RPBE on rescaled r²SCAN geometries run on TiC (titanium carbide) in Fm-3m, S bound to the Ti vacancy, S in a Ti vacancy surrounded by 5 Ti and 6 C, C host atoms displaced from ideal sites, vacancy creation included, S supplied by H2S decomposition to H2, removed Ti to pure Ti (remark: not checked against measurements) finished: solution energy E_sol excluding zero-point energy = 5.51 eV, zero-point-corrected dissolution energy (zero-point term from r²SCAN) = 5.46 eV
PBEsol on r²SCAN geometries run on K interstitial in a-ZnSnO3, q = +1, EF = Eg/2 above the VBM, average of the lowest-energy sites of all cells (remark: not checked against measurements; a learned potential made the glass) finished: dissolution energy relative to bulk K = -2.17 eV, solution energy relative to an isolated K atom = -3.10 eV